## KSr2ScSe4 [Cmmm]
derived from G0W0 with the Bethe-Salpeter equation (from r2SCAN) results
theoretical mismatch between the optical gap and 3.1 eV: 0.12 eV